Calculations on Si on In's site next to interstitial H in CuAu-I ordered InGaAs2 (P-4m2) (In and Ga in alternate (001) planes (the real alloy is mostly random), charge 0, Cs symmetry) with HSE06 at r2SCAN's lattice yield a H–Si bond length at the defect (64-site supercell, single k-point) of 1.522 Å.